Compound, Space group, Case, Functional, Remark, Result
"Ge(111), with one H on each top Ge atom", -, "etch step (*Ge)GeF3 + HF(g) + HF(g) → *GeH + GeF4(g) + HF(g) (HF breaking the last Ge-Ge back bond, with a second HF as the proton's relay; once the site has reacted with 2 HF), 1.25 nm² cell", r2SCAN+rVV10, not checked against measurements; a better way to the gas may need less; may include the relief of strain in an etched pit; other bonds change too; the product probably lies well above its usual form, energy to remove the two co-adsorbed product molecules to the gas phase 0.56 eV
WC, P-6m2, "B migration by the interstitial mechanism, on the way B takes a site of C and pushes that atom out, at the highest saddle for diffusion in three dimensions, B next to 2 C and 2 W", r2SCAN, -, shortest B-C interatomic distance 1.55 Å; shortest B-W interatomic distance 1.87 Å; distance from B to the nearest ideal W lattice site 1.50 Å; B hop length 2.21 Å
wurtzite GaN, P63mc, "Zn–vacancy defect pair (ZnGa–VGa), spin-polarized, total moment 1 μB at charge state +1 and 0 μB at charge state 0", HISS + one-dimensional multiphonon theory with HSE06 coupling, "the same atoms are lower as another defect; from an extrapolated curve; such values missed their lab check badly, and real capture can be far faster", direct MPE hole capture cross section at room temperature (initial charge 0) 3.4e-17 cm²
wurtzite-structured AlN(0001) thin film with ruthenium (0001) top and bottom electrodes shorted together, -, "8 cation planes thick, hcp Ru strained to fit the film, abrupt single-domain model, with 1/3 N added for each outermost cation at its top interface, polarized away from the top interface", r2SCAN+rVV10, not checked against measurements, out-of-plane E-field in the film (negative if depolarizing) 4.0 MV/cm
grain boundary diffusion of B along the Σ3(111)[1-10] symmetric tilt boundary of fcc Ir, -, -, PBEsol, the same calculation in r2SCAN missed its lab check, "[1-10] diffusion activation energy, migration plus any defect formation 1.88 eV; [11-2] diffusion activation energy, migration plus any defect formation 1.88 eV; activation energy difference relative to bulk diffusion, along the easiest direction -0.62 eV; Qgb − Qv + E_seg (minimum over directions, E_seg < 0 for segregation) -0.61 eV"
missing O atom near the interface of SiO2 with 4H-SiC(1-100), -, "within a-SiO2, 0.4 Å beyond interface 1, first shell of 2 Si", HSE06, one site in one model; a metastable level; this method missed its lab check; includes rebonding, E_vert(+1 → 0) − EV in 4H-SiC 1.32 eV; ionic relaxation energy in charge state 0 after a vertical transition from charge state +1 1.21 eV; mass-weighted displacement ΔQ between charge states +1 and 0 2.5 amu^½ Å
gas-phase ligand exchange Ir(hfac)(CO)2 + SiH3N(CH3)2 → Ir(N(CH3)2)(CO)2 + SiH3OC(CF3)(CHC(CF3)(O)), -, hfac: hexafluoroacetylacetonate, ωB97X-D3(BJ), -, "ΔS‡(298 K, 1 bar) relative to separated reactants on the singlet surface -226.6 J/(mol K); zero-point energy of the singlet transition state relative to the separated reactants 10.7 kJ mol⁻¹"
HfZrO4, Pc, "Al on Zr's site next to Y on Hf's site, polar orthorhombic phase, Hf and Zr in alternate (001) planes, charge -2, atom: Y with 7 O at 2.14 to 2.41 Å, part of the defect", PBEsol ΔSCF on r2SCAN geometries, "such values missed their lab check, which had only other elements", Y 3d binding energy minus that of yttrium substituting for hafnium in charge state -1 -0.04 eV
diamond cubic Si, Fd-3m, "Al on Si's site next to Te on Si's site, charge 0, spin 1/2, about C3v symmetry, nucleus: Si with 4 Si at 2.35 to 2.36 Å, 3.64 Å from the atom with the most spin, mean of 6 alike", r2SCAN on HSE06 geometries, the cell is far too small for this state; the isotropic part lacks core polarization, isotropic hyperfine interaction with the ²⁹Si nucleus -11.0 MHz; ²⁹Si anisotropic hyperfine parameter b (with A∥ = a + 2b) -0.55 MHz
clean β-Ga2O3 (010) surface, -, "ordered monolayer of the amine C12H27N (R-NH2 → RNH2*, R = dodecyl), 3-molecule cell, 4.37 molecules/nm²", r2SCAN+rVV10 on rev-vdW-DF2 geometries, this kind of calculation missed its lab check; such changes were mostly too negative; includes a rearrangement of the surface, "change in work function after coating, taken as the vacuum-level step with band bending neglected -2.53 eV"
"hydroxylated α-cristobalite SiO2(101) (single silanols, 4.9 OH/nm²)", -, "band of the skeletal bend at N bonded to two C and Hf (mixed with the Hf-N stretch of N bonded to two C and Hf; rock of CH3 bonded to N; one mode per cell) at the reacting site after the step O-H* + HfCp(NMe2)3 → O-Hf(NMe2)3* + CpH, simulation cell of 1.6 nm²", r2SCAN+rVV10, the product may have lower forms, relative contribution of the named vibration to the band 39 %
amorphous HfO2 on monolayer WS2, -, W atom (bonded to 5 S at 2.37 to 2.42 Å; 2.4 Å from the defect's centre; 3.0 Å into the monolayer WS2 from the other interface) at an S vacancy (charge -1; spin moment 1 μB; 1.5 Å into the monolayer WS2 from the interface) in a stack, PBEsol ΔSCF on HSE06+D3(BJ) geometries, atoms' shifts narrowly missed their lab check; one small model of the interface, initial-state term of ΔEB(W 4f) relative to the same atom in the defect-free model -0.72 eV; final-state term of ΔEB(W 4f) relative to the same atom in the defect-free model -0.07 eV
adsorbate-free CoO(100), -, "reaction Co* + 2 HCl(g) + CO(g) → Co vacancy holding 2 H + CoCl2(CO)(g) at a top Co atom (originally bonded to 5 O), cell area 1.42 nm²", r2SCAN+rVV10, not checked against measurements; a structure isn't fully relaxed; another spin state is close in energy, ΔE_rxn per atom removed (overall reaction) -0.70 eV
"Si-substituted Pca2₁ Hf0.25Zr0.75O2, 3.12% of cation sites", -, "zero stress, single Zr24Hf7SiO64 SQS, homogeneous polarization switching via the tetragonal phase", LDA, the same calculation in r2SCAN+rVV10 missed its lab check; real films switch at far lower fields, "intrinsic Ec from the steepest slope of the path (forward) 9.7 MV/cm; intrinsic coercive field from max. dE/dP along the path, backward switching 9.8 MV/cm"
N on O's site with added F near the interface of amorphous HfO2 on amorphous In2O3, -, 0.6 Å into the amorphous In2O3 from interface 1, TASK, one site in one model; one charge is only metastable; the glass itself may hold the carrier; includes a wider rearrangement of the stack; its depth differs with its charge; the same calculation in HSE06 missed its lab check, "E(+2/+1) − EV, with EV of amorphous In2O3 2.03 eV"
AlCl3* → AlCl2* + Cl* on Al/Co-terminated CoAl(110) with 6.6 Cl per nm² already adsorbed, -, A = 0.91 nm², harmonic transition-state theory on rev-vdW-DF2, "this method missed its lab check on clean surfaces' barriers; the saddle has no imaginary mode on a rigid slab; the layer rearranges into a higher form than its reference, and a lower one may exist; any barrier to entering the layer is left out; may be too fast, as any rise to the separated fragments isn't counted", "log10(sr) at 300 °C, with sr the reactive sticking coefficient without blocking by the layer -3.0"